Computed values

crystal & space group & system & theory & surface energy σ [J m⁻²] \\
\hline
Pt3Ni(11-20) & R-3m & 8.2 Å film & DFT (PBEsol) & 2.4 \\